First-principles data

Task: estimate the r²SCAN+rVV10 result for C16H12F3NO4 (space group P-1).
Answer: electron density-of-states effective mass 5.8 m_0, effective DOS N_c (T = 300 K) 3.5e+20 cm^-3, energy offset of the second conduction band from the first 0.21 eV, hole effective mass m_p* 4.3 m_0, density-of-states mass m_d* for holes 3.7 m_0 and effective DOS N_v (T = 300 K) 1.8e+20 cm^-3

Q: What does r²SCAN+rVV10 give for monoclinic CsHIKO (space group P21/m, monoclinic)?
A: The electron density-of-states effective mass is 0.38 m_0, the effective DOS N_c (T = 300 K) is 5.8e+18 cm^-3, the energy offset of the second conduction band from the first is 0.81 eV, the hole effective mass m_p* is 1.5 m_0, the density-of-states mass m_d* for holes is 3.5 m_0 and the effective DOS N_v (T = 300 K) is 1.7e+20 cm^-3.

Q: What does r2SCAN meta-GGA give for monoclinic C3KN3O4 (space group C2/m, monoclinic)?
A: The electron density-of-states effective mass is 2.1 m_0, the effective DOS N_c (T = 300 K) is 7.7e+19 cm^-3, the energy offset of the second conduction band from the first is 0.60 eV, the hole effective mass m_p* is 1.3 m_0, the density-of-states mass m_d* for holes is 1.3 m_0 and the effective DOS N_v (T = 300 K) is 3.8e+19 cm^-3.

Q: What does r2SCAN meta-GGA give for SrZnPoO (space group P63mc)?
A: The electron density-of-states effective mass is 0.14 m_0, the effective DOS N_c (T = 300 K) is 1.3e+18 cm^-3, the energy offset of the second conduction band from the first is 0.72 eV, the hole effective mass m_p* is 0.62 m_0, the density-of-states mass m_d* for holes is 1.5 m_0 and the effective DOS N_v (T = 300 K) is 4.7e+19 cm^-3.

Q: What does r2SCAN meta-GGA give for tetragonal AgGaSe4Zn2 (space group I-42m, tetragonal)?
A: The electron density-of-states effective mass is 0.12 m_0, the effective DOS N_c (T = 300 K) is 1e+18 cm^-3, the energy offset of the second conduction band from the first is 1.76 eV, the hole effective mass m_p* is 0.81 m_0, the density-of-states mass m_d* for holes is 1.2 m_0 and the effective DOS N_v (T = 300 K) is 3.5e+19 cm^-3.

Task: estimate the r²SCAN+rVV10 result for monoclinic Cl2N2S3 (space group P21, monoclinic).
Answer: electron density-of-states effective mass 3.2 m_0, effective DOS N_c (T = 300 K) 1.5e+20 cm^-3, energy offset of the second conduction band from the first 0.04 eV, hole effective mass m_p* 2.4 m_0, density-of-states mass m_d* for holes 3.2 m_0 and effective DOS N_v (T = 300 K) 1.4e+20 cm^-3

Q: What does r²SCAN+rVV10 give for HgGaAlSe2S2 (space group C2)?
A: The electron density-of-states effective mass is 0.21 m_0, the effective DOS N_c (T = 300 K) is 2.4e+18 cm^-3, the energy offset of the second conduction band from the first is 1.88 eV, the hole effective mass m_p* is 0.70 m_0, the density-of-states mass m_d* for holes is 0.73 m_0 and the effective DOS N_v (T = 300 K) is 1.6e+19 cm^-3.

Q: What does r²SCAN+rVV10 give for In3GaSb4 (space group P-43m)?
A: The electron density-of-states effective mass is 0.013 m_0, the effective DOS N_c (T = 300 K) is 3.8e+16 cm^-3, the energy offset of the second conduction band from the first is 1.14 eV, the hole effective mass m_p* is 0.34 m_0, the density-of-states mass m_d* for holes is 1.1 m_0 and the effective DOS N_v (T = 300 K) is 2.9e+19 cm^-3.

Q: What does r²SCAN+U give for monoclinic BaNiO6Re (space group C2, monoclinic)?
A: The electron density-of-states effective mass is 2.1 m_0, the effective DOS N_c (T = 300 K) is 7.5e+19 cm^-3, the energy separation to the next conduction band of the same spin is 1.12 eV, the E_CBM(opposite spin) − E_CBM is 0.82 eV, the hole effective mass m_p* is 4.7 m_0 and the density-of-states mass m_d* for holes is 3.8 m_0.

Q: What does r²SCAN+rVV10 give for triclinic C14H26Cl4Hg2N2O4P2S2 (space group P-1, triclinic)?
A: The electron density-of-states effective mass is 2.2 m_0, the effective DOS N_c (T = 300 K) is 8.3e+19 cm^-3, the energy offset of the second conduction band from the first is 0.38 eV, the hole effective mass m_p* is 8.5 m_0, the density-of-states mass m_d* for holes is 7.4 m_0 and the effective DOS N_v (T = 300 K) is 5e+20 cm^-3.

Task: estimate the r2SCAN meta-GGA result for cubic K4Np3O12Pb (space group Im-3m, cubic).
Answer: electron density-of-states effective mass 5.6 m_0, effective DOS N_c (T = 300 K) 3.3e+20 cm^-3, energy separation to the next conduction band of the same spin 0.00 eV, hole effective mass m_p* 22 m_0, density-of-states mass m_d* for holes 11 m_0 and effective DOS N_v (T = 300 K) 9.3e+20 cm^-3

Task: estimate the r²SCAN+rVV10 result for triclinic C24H22I6S6 (space group P-1, triclinic).
Answer: electron density-of-states effective mass 7.9 m_0, effective DOS N_c (T = 300 K) 5.6e+20 cm^-3, energy offset of the second conduction band from the first 0.76 eV, hole effective mass m_p* 2.5 m_0, density-of-states mass m_d* for holes 3.4 m_0 and effective DOS N_v (T = 300 K) 1.6e+20 cm^-3

Q: What does r²SCAN+rVV10 give for tetragonal ordered Hg0.75Cd0.25S (space group I-42m, tetragonal)?
A: The electron density-of-states effective mass is 0.034 m_0, the effective DOS N_c (T = 300 K) is 1.6e+17 cm^-3, the energy offset of the second conduction band from the first is 3.28 eV, the hole effective mass m_p* is 0.76 m_0, the density-of-states mass m_d* for holes is 1.9 m_0 and the effective DOS N_v (T = 300 K) is 6.5e+19 cm^-3.

Task: estimate the r²SCAN+rVV10 result for tetragonal BaClLaO2 (space group P4mm, tetragonal).
Answer: electron density-of-states effective mass 0.57 m_0, effective DOS N_c (T = 300 K) 1.1e+19 cm^-3, energy offset of the second conduction band from the first 1.74 eV, hole effective mass m_p* 4.7 m_0, density-of-states mass m_d* for holes 11 m_0 and effective DOS N_v (T = 300 K) 8.8e+20 cm^-3

Task: estimate the r²SCAN+rVV10 result for monoclinic GeKSe3Y (space group P21/m, monoclinic).
Answer: electron density-of-states effective mass 1.1 m_0, effective DOS N_c (T = 300 K) 3.1e+19 cm^-3, energy offset of the second conduction band from the first 0.76 eV, hole effective mass m_p* 0.87 m_0, density-of-states mass m_d* for holes 2.6 m_0 and effective DOS N_v (T = 300 K) 1e+20 cm^-3

Task: estimate the r2SCAN meta-GGA result for monoclinic AgBaF4 (space group C2/c, monoclinic).
Answer: electron density-of-states effective mass 15 m_0, effective DOS N_c (T = 300 K) 1.4e+21 cm^-3, energy separation to the next conduction band of the same spin 0.00 eV, E_CBM(opposite spin) − E_CBM 3.26 eV, hole effective mass m_p* 5.9 m_0 and density-of-states mass m_d* for holes 4.2 m_0